{"compound": "Hf₄ScNb₁₁C₁₆", "space_group": "Immm", "method": "DFT (PBEsol)", "density of states within about 0.4 eV of the Fermi energy [states/eV per atom]": 0.314}
{"compound": "ordered Y₄Ge₂.₅Sn₀.₅", "space_group": "I-4", "system": "neutral Sn-on-Ge antisite defect (site 1 of 2), simulation box of 28 atoms", "method": "DFT-LDA", "density of states within about 0.4 eV of the Fermi energy [states/eV per atom]": 0.455}
{"compound": "Sc5AsTe5", "space_group": "C2/m", "system": "neutral Te vacancy (site 3 of 3), 33-atom cell", "method": "DFT (PBEsol)", "density of states within about 0.4 eV of the Fermi energy [states/eV per atom]": 0.464}
{"compound": "Ca₂Mg₅Y", "space_group": "I4/mmm", "system": "neutral Ca-site vacancy, simulation box of 32 atoms", "method": "HSE06 hybrid DFT", "density of states within about 0.4 eV of the Fermi energy [states/eV per atom]": 0.598}
{"compound": "ordered LaSe₀.₇₅S₀.₂₅", "space_group": "Pm-3m", "method": "DFT (PBEsol)", "density of states within about 0.4 eV of the Fermi energy [states/eV per atom]": 0.539, "modulus of rigidity (Hill average) [GPa]": 37.69, "Young's modulus (Voigt–Reuss–Hill average) [GPa]": 97.79, "maximum phonon frequency at Γ (simulation cell) [cm^-1]": 216.8, "energy relative to the composition-weighted average of LaS and LaSe in their Fm-3m forms [meV atom⁻¹]": 14.63, "Voigt-Reuss-Hill Poisson ratio ν_VRH": 0.297}
{"compound": "Sc2TiSnN", "space_group": "P4/mmm", "method": "r2SCAN meta-GGA", "density of states within about 0.4 eV of the Fermi energy [states/eV per atom]": 0.786}
{"compound": "Na4PtO4", "space_group": "I4/m", "method": "OFR2", "remark": "doubtful: a missing or small moment may come from starting with too little spin, or none", "density of states within about 0.4 eV of the Fermi energy [states/eV per atom]": 0.755}
{"compound": "Ag₂Zn₈Ga", "space_group": "C2/m", "method": "DFT-LDA", "density of states within about 0.4 eV of the Fermi energy [states/eV per atom]": 0.276}
{"compound": "Co₆Ga₅Ge", "space_group": "Cmmm", "method": "DFT (PBEsol)", "density of states within about 0.4 eV of the Fermi energy [states/eV per atom]": 0.584, "spin polarization near the Fermi level [%]": 19.41, "maximum local spin moment [Bohr magnetons]": 0.362}
{"compound": "La2Pd2Pb", "space_group": "P4/mbm", "method": "mBEEF", "density of states within about 0.4 eV of the Fermi energy [states/eV per atom]": 0.555}
{"compound": "Sr3HfAl2O9", "space_group": "P-3m1", "system": "Ga substituting for Al, 25% Ga", "method": "mBEEF", "density of states within about 0.4 eV of the Fermi energy [states/eV per atom]": 0.600}
{"compound": "NaCl-type scandium phosphide", "system": "neutral P-site vacancy, simulation box of 32 atoms", "method": "optB88-vdW", "density of states within about 0.4 eV of the Fermi energy [states/eV per atom]": 0.246}
{"compound": "TiTaNb₂N₄", "space_group": "P4mm", "system": "neutral Ti-site vacancy, simulation box of 32 atoms", "method": "r2SCAN meta-GGA", "density of states within about 0.4 eV of the Fermi energy [states/eV per atom]": 0.369}
{"compound": "Sc3P2", "space_group": "Pnma", "method": "HSE06 hybrid DFT", "density of states within about 0.4 eV of the Fermi energy [states/eV per atom]": 0.468}
{"compound": "Zr₃S", "space_group": "Cmcm", "system": "substitutional Br on the S site, 1 out of 6", "method": "r2SCAN meta-GGA", "density of states within about 0.4 eV of the Fermi energy [states/eV per atom]": 0.660}
{"compound": "HfSnSe₂Te₂", "space_group": "P-3m1", "system": "substitutional Ta on the Hf site, 1 out of 4", "method": "OFR2", "density of states within about 0.4 eV of the Fermi energy [states/eV per atom]": 0.253}
{"compound": "La₄Pt", "space_group": "I4/m", "system": "neutral O at an interstitial site, simulation box of 25 atoms", "method": "r2SCAN meta-GGA", "density of states within about 0.4 eV of the Fermi energy [states/eV per atom]": 1.168}
{"compound": "Hf₄RhCu", "space_group": "P4/mmm", "system": "substitutional Fe on the Cu site, 1 out of 4", "method": "SG4", "density of states within about 0.4 eV of the Fermi energy [states/eV per atom]": 0.854}
{"compound": "Pd₅ZnP", "space_group": "P4/mmm", "system": "substitutional As on the P site, 1 out of 4", "method": "vdW-DF2", "density of states within about 0.4 eV of the Fermi energy [states/eV per atom]": 0.466}
{"compound": "Li2GeZrSe4", "space_group": "P2/m", "system": "P substituting for Se (next to 2 Ge, 3 Li and 1 Zr), 6.25% P", "method": "DFT (PBEsol)", "density of states within about 0.4 eV of the Fermi energy [states/eV per atom]": 0.188}
{"compound": "YRuZn₂", "space_group": "I4/mmm", "method": "r2SCAN meta-GGA", "density of states within about 0.4 eV of the Fermi energy [states/eV per atom]": 0.353}
{"compound": "ScRhNi4", "space_group": "F-43m", "system": "neutral Rh vacancy, 24-atom cell", "method": "DFT-LDA", "density of states within about 0.4 eV of the Fermi energy [states/eV per atom]": 1.496, "total spin moment m_s of the cell [Bohr magnetons]": 0.002, "maximum local spin moment [Bohr magnetons]": 0.001}
{"compound": "Fe₇PtNi₆", "space_group": "P4/mmm", "method": "HSE06 hybrid DFT", "remark": "doubtful: it relaxed to a cell whose proportions differ from the given one's by over 8%", "density of states within about 0.4 eV of the Fermi energy [states/eV per atom]": 0.344, "spin polarization near the Fermi level [%]": -35.14, "maximum local spin moment [Bohr magnetons]": 3.455}
{"compound": "MoAl₄", "space_group": "Cm", "system": "substitutional Fe on the Al site (site 2 of 7), 1 out of 24", "method": "DFT (PBEsol)", "density of states within about 0.4 eV of the Fermi energy [states/eV per atom]": 0.389, "spin polarization near the Fermi level [%]": 2.93, "total spin moment m_s of the cell [Bohr magnetons]": 3.249, "maximum local spin moment [Bohr magnetons]": 2.655}